TiSn₃S₂Se₆ [P3m1, no. 156], neutral antisite selenium on the sulfur sublattice (site 2 of 2), 36-site supercell, all Δμ = 0 relative to the elemental phases; rVV10; E_form: 0.3 eV